DFT results

DFT (LDA) run on Ge5Sn [C2221, No. 20], Ga substituting for Ge (site 2 of 4), on 1 of 20 sublattice sites finished: density of states within about 0.4 eV of the Fermi energy = 0.147 states/eV per atom
HISS run on AlCl5Y4 [P-1, No. 2], neutral Al self-interstitial, 30-atom simulation cell finished: density of states within about 0.4 eV of the Fermi energy = 0.294 states/eV per atom
BEEF-vdW run on CuIr3 [C2/m, No. 12], neutral Ir-site vacancy (next to 4 Cu and 8 Ir), 36-atom simulation cell finished: density of states within about 0.4 eV of the Fermi energy = 1.002 states/eV per atom
optPBE-vdW run on CMoNTi [P3, No. 143], neutral C-site vacancy, 36-atom simulation cell finished: density of states within about 0.4 eV of the Fermi energy = 0.414 states/eV per atom
DFT (PBEsol) run on Pd4ScSn2Y [R-3m, No. 166], Al substituting for Sn, on 1 of 8 sublattice sites finished: density of states within about 0.4 eV of the Fermi energy = 0.491 states/eV per atom
HISS run on Ti3AuC [Pm-3m], O substituting for C, 1 in 8 finished: density of states within about 0.4 eV of the Fermi energy = 0.302 states/eV per atom
optB88-vdW run on In2NSc6 [Fm-3m, No. 225] finished: density of states within about 0.4 eV of the Fermi energy = 0.922 states/eV per atom
SCAN run on Mn4MoTi [F-43m, No. 216], Nb substituting for Ti, on 1 of 4 sublattice sites finished: density of states within about 0.4 eV of the Fermi energy = 1.319 states/eV per atom
hybrid DFT (HSE06) run on ScHf3Al8 [P3m1], Sn substituting for Al (site 3 of 4), 1 in 24 finished: density of states within about 0.4 eV of the Fermi energy = 0.298 states/eV per atom
DFT (LDA) run on Ni2B [Fm-3m], neutral Ni-on-B antisite, 24-atom cell finished: density of states within about 0.4 eV of the Fermi energy = 0.563 states/eV per atom
DFT (r2SCAN) run on CuSr [P63/mmc, No. 194], Pd substituting for Cu (site 2 of 2), on 1 of 16 sublattice sites finished: density of states within about 0.4 eV of the Fermi energy = 0.551 states/eV per atom
hybrid DFT (HSE06) run on Hf7C2N5 [I4/mmm], Ti substituting for Hf (site 3 of 4), 7.14% Ti (remark: doubtful) finished: density of states within about 0.4 eV of the Fermi energy = 0.209 states/eV per atom